- NbOF in P4/mmm: DFT-r2SCAN mean atomic volume 15 Å³/atom
- Zr5O3 in P-3c1: DFT-r2SCAN mean atomic volume 15 Å³/atom
- SrSc2SiO6 in P4/nmm: DFT-r2SCAN mean atomic volume 11 Å³/atom
- Sr3Au2O4 in P2_1/c: DFT-r2SCAN mean atomic volume 18 Å³/atom
- RbFeSiO4 in Cm: DFT-r2SCAN mean atomic volume 16 Å³/atom
- NaGeRuO5 in C2/c: DFT-r2SCAN mean atomic volume 12 Å³/atom
- GdZrO4 in P-1: DFT-r2SCAN mean atomic volume 12 Å³/atom
- Ni3BBrO8 in R-3m: r2SCAN+U mean atomic volume 12 Å³/atom